| formula | case | functional | remark | core-level Al 2p binding energy (from the Fermi level, calibrated to one measured line) [eV] |
|---|---|---|---|---|
| HfO2 (amorphous) contacted on both sides by Ti3AlC(001) | Al atom (bonded to 1 N at 2.07 Å and 5 Ti at 2.65 to 3.00 Å; bonded to the added N; in the electrode's outer plane) at interstitial N (0.3 Å outside the electrode's outer plane) in a stack | r2SCAN ΔSCF | atoms' shifts narrowly missed their lab check; one small model of the interface; the stack's own moments are left out | 72.25 |